DFT results

With GGA-PBE, we obtain for the (110) surface of Al1 Co1 Ni1 in F-43m (7.8 Å thick layer) a specific surface energy of 1.41 J/m2. With PET-OMAD-S (machine-learned potential), we obtain for V_Si× (site 1 of 5) in Ge1 Si5 Sn6 in P1 (24-atom cell, chemical potentials of the pure elements) a formation enthalpy of 0.95 eV. With GGA-PBE, we obtain for P_O in rocksalt cadmium oxide (sublattice concentration 1/16) a density of electronic states g(E) within roughly 0.4 eV on either side of the Fermi level of 0.169 states/eV per atom. With EAM (force field), we obtain for the (001) surface of Ag3 Au1 in C2/m (14.7 Å thick layer) a specific surface energy of 1.16 J/m2. With revPBE, we obtain for the (110) surface of Al2 Ni1 Rh1 in P4/mmm (8.4 Å thick layer) a work function Φ of 4.53 eV. With GGA-PBEsol, we obtain for the (11-20) surface of Cd1 S3 Sn1 in R-3 (6.6 Å thick layer) (remark: doubtful: it includes the strain energy of another functional's geometry) a specific surface energy of 0.33 J/m2. With PET-OMat-S (machine-learned potential), we obtain for the (11-20) surface of TiV3Al2C2 in P3m1 (4.4 Å film) a specific surface energy of 2.57 J/m2. With vdW-DF-C09, we obtain for a neutral H interstitial in TaMoN2 in P3m1 (32-atom cell) a density of electronic states g(E) within roughly 0.4 eV on either side of the Fermi level of 0.308 states/eV per atom. Calculations on Nb4AlC3 MAX phase with GGA-PBE yield a lattice constant a of 3.146 Å and a c of 24.29 Å. Experiment gives it a = 3.13, c = 24.12 Å. Calculations on Bi1 S3 Sb1 in R3m with PBE0@PBE yield a calculated band gap of 1.32 eV. Calculations on V_Mg× in Mg1 O2 Zn1 in R-3m (64-atom simulation cell) with r²SCAN (remark: doubtful) yield a net spin magnetization integrated over the cell of 2 μB. With GGA-PBEsol, we obtain for β-molybdenum digermanide a density of electronic states g(E) within roughly 0.4 eV on either side of the Fermi level of 0.273 states/eV per atom. Calculations on the (001) surface of titanium dioxide in Pnma (18.0 Å thick layer) with Buckingham (force field) yield a specific surface energy of 0.74 J/m2. In the lab, TiO2 (rutile, P42/mnm) shows a mean surface energy of 2.2 J/m² (anhydrous surface). Calculations on the (100) surface of Mg4 O5 Zn1 in C2/m (12.9 Å thick layer) with r2SCAN+rVV10 yield an ionisation energy of 4.42 eV. Calculations on Mo1 Si4 Ti1 in F222 with SevenNet-l3i5 (machine-learned potential) yield an enthalpy of formation of -0.54 eV/atom. Calculations on the (10-10) surface of Co1 Rh1 in R-3m (6.1 Å thick layer) with GGA-PBE yield a density of electronic states g(E) within roughly 0.2 eV on either side of the Fermi level of 1.581 states/eV per atom, a spin polarization near EF of -32.59 % and a maximum site-projected spin moment of 2.020 μB. With r²SCAN, we obtain for Ag_Tc× in silver pertechnetate in I4_1/a (24-atom cell, chemical potentials of the pure elements) (remark: doubtful: it includes the strain energy of another functional's geometry) a formation enthalpy of 11.26 eV. Calculations on Mo_Zr× in cubic Laves phase ZrMo2 (Zr-rich limit, 24-atom supercell) with PET-MAD-S 1.6 (machine-learned potential) yield a formation enthalpy of 1.50 eV. Calculations on the (0001) surface of hexagonal La2O3 in P-3m1 (6.2 Å film) with PBE+D4 yield a CBM depth below vacuum of 1.78 eV. Experimentally, La2O3 (P-3m1) has an electron affinity of 1.9 eV. Calculations on the (0001) surface of β-germanium nitride in P6_3/m (4.7 Å thick layer) with PBEsol+D3(BJ) yield an ionisation energy of 6.00 eV. With GGA-PBE, we obtain for the (110) surface of Cu1 Fe2 Ni1 in P4/mmm (7.1 Å thick layer) a work function Φ of 4.48 eV. With EAM (force field), we obtain for the (110) surface of Cu2 Ni1 Pt1 in Pmm2 (8.5 Å thick layer) a specific surface energy of 2.11 J/m2. With GGA-PBE, we obtain for S4 Si1 Sn1 in I-4 a mixing energy relative to SnS2 and SiS2 in the I-42d structure of -17.79 meV atom⁻¹. Calculations on a neutral Se vacancy in Cu2GaAlSe4 in I-4 (32-atom cell) with PBE+D3(BJ) yield a calculated widest band gap in the vicinity of the Fermi level of 0.721 eV and a calculated ε(lowest unoccupied) − ε(highest occupied) of 0.721 eV. Measurements on undoped CuAl0.5Ga0.5Se2 (alloy) find a band gap of 2.21 eV (single crystal, 10 K, from A exciton series, wavelength-modulated reflectivity).